DFT results

Calculations on La2MgBe2O6 (R-3m) with DD-r2SCANH with spin-orbit coupling yield a calculated band gap of 5.79 eV. Calculations on disilver sulfide (Cmcm) with r2SCANh yield a calculated band gap of 2.17 eV. Experimentally, Ag2S (α, acanthite, P21/c) has a band gap of 0.9 eV (300 K, direct).